Computed values

bare molybdenum(110), inhibitor layer of acetic acid (bound by AcOH → C2H3O* + O* + ½ H2), in-plane cell area 1.54 nm², areal density of 0.7 molecules/nm²; r2SCAN+rVV10 (remark: the first product reacted further); fraction of the surface covered by the molecules' van der Waals spheres 0.15; diameter of the widest opening 9.5 Å; mean height of the molecules' top atoms above the surface 3.5 Å
isobutene adsorbed on α-cristobalite SiO2(101) with 4.9 single silanols per nm², intact molecule, surface coverage 0.61 nm^-2; ωB97M-V//r2SCAN+rVV10 (remark: the same calculation in r2SCAN+rVV10 missed its lab check); adsorption energy (negative if bound) -0.52 eV
aqueous-phase [Ga(C2H3N3)(OH)(H2O)4]2+, octahedral, singlet, ligand bound by 1 ring N, protonated at ring N; ligand, in any protonation state: 1,2,3-triazole; B3LYP-D4/C-PCM with no outer waters; O-H bond length of the most positive H 0.973 Å; zero-point energy 462.2 kJ/mol; coordination number of Ga 6
Cl-covered Si(001)-2×1, with one C atom just under the site, reaction H2(g) + Cl* → H* + HCl(g) (exchange with a surface group; the two bonds swap partners) at a surface Si atom, 2.36 nm² surface cell; transition-state theory on RPBE//r2SCAN+rVV10 (remark: not checked against measurements); log10 of the rate of crossing the barrier in s⁻¹ (from the gas at 1 Torr, per free site, 400 °C) -13.1; log10 of the rate of crossing the barrier in s⁻¹ (from the gas at 1 Torr, per free site, 600 °C) -9.2; log10 of the rate of crossing the barrier in s⁻¹ (from the gas at 1 Torr, per free site, 800 °C) -6.7; log10 of the rate of crossing the barrier in s⁻¹ (from the gas at 1 Torr, per free site, 1000 °C) -5.0
isolated slab with 8 metal-atom layers built from bulk ferroelectric Pca21 HfO2 in the (111) orientation, polarized along c, with OH⁻ and H⁺ bound to the positive and negative surfaces respectively, each at a coverage of 1 per 45 Å²; r2SCAN+rVV10 (remark: the same calculation in HSE06 missed its lab check; sensitive to the arrangement of H; the k-mesh can miss a band edge); ionisation energy (from the bulk band edge, polarization's positive face) 7.13 eV; ionisation energy (from the bulk band edge, polarization's negative face) 6.42 eV
a-InGaZnO4 (cooling rate 3 K/ps), metal with a share of the trapped electrons at an O vacancy holding one H (charge -1; with two electrons trapped on metals); HSE06 on r2SCAN geometries (remark: such values missed their lab check; a learned potential made the glass; most sites may ionize in a larger cell; most sites are probably less stable than at charge +1); size of the quadrupole coupling C_Q of ⁶⁷Zn (mean over 6 sites where that is Zn) 21.7 MHz; size of the quadrupole coupling C_Q of ⁶⁷Zn (lowest of 6 sites where that is Zn) 14.5 MHz; size of the quadrupole coupling C_Q of ⁶⁷Zn (highest of 6 sites where that is Zn) 30.8 MHz; scatter (1σ) of the size of the quadrupole coupling C_Q of ⁶⁷Zn (over 6 sites where that is Zn) 6.2 MHz
W replacing Ga, plus added H, near the interface of an amorphous Al2O3 layer on amorphous InGaZnO4, d_int = 0.5 Å (in a-InGaZnO4, from interface #1); r2SCAN meta-GGA (remark: one site in one model; shallow levels aren't counted; the passivant doesn't stay bonded at the defect; includes a wider rearrangement of the stack); stable charge across the gap of amorphous InGaZnO4 4 e
sapphire (alumina), C_i, total magnetization (μB): 0 for q = +4, 1 for q = +3, metastable minimum for q = +4; HISS (remark: the same atoms are lower as another defect; an unsure charge correction; other motions may carry the capture; such barriers missed their lab check, and real ones can be far lower); Marcus capture barrier (electron capture at charge +4) 2.24 eV
reaction Ru(EtCp)(dmpd)* → Ru(dmpd)* + (EtCp)* on Ru(10-15), dmpd: 2,4-dimethylpentadienyl; RPBE//rev-vdW-DF2 (remark: DFT didn't follow the whole path; an earlier saddle may be higher); activation barrier from the adsorbed reactant 0.44 eV; energy of the transition state relative to the gas-phase reactant -1.10 eV
β-Si3N4 (space group P63/m), Al on Si's site next to C on N's site, charge +1, spin 1/2, on the N site with 3 Si at a mean 1.73 Å, about C1 symmetry, nucleus: Si with 3 N at 1.71 to 1.73 Å and 1 C at 1.93 Å, 1.93 Å from the atom with the most spin, the higher in isotropic coupling's size of 2 such; DD-PBE0 on HSE06 geometries; net spin on the atom (in its Voronoi cell) 0.002 electrons
Al_Sn in free-standing monolayer 1T-SnSe2; HSE06 hybrid DFT (remark: the defect holds the carrier little better than the perfect sheet does; such values missed their lab check); transition level above valence band (+2/+1) -0.11 eV; transition level below conduction band (+2/+1) 1.63 eV; transition level relative to the vacuum level (+2/+1) -6.68 eV
TiF4* + AlH2* -> AlH2F* + TiF3* on γ-TiAl(110) with Al termination; optB88-vdW//rev-vdW-DF2 (remark: the same calculation in rev-vdW-DF2 missed its lab check); activation barrier from the separately adsorbed reactants 0.64 eV
aniline adsorbed on Si(111), with one H on each top Si atom, intact molecule, surface coverage 0.87 nm^-2; RPA@PBEsol//r2SCAN+rVV10 (remark: not checked against measurements); adsorption energy (negative if bound) -0.32 eV
an isolated pair of neutral Rb and Au atoms, lowest electronic state found, spin-unrestricted; scalar-relativistic CCSD(T) (remark: unlike r2SCAN's); net number of unpaired spins (0.6 Å apart) 0.00; net number of unpaired spins (0.7 Å apart) 0.00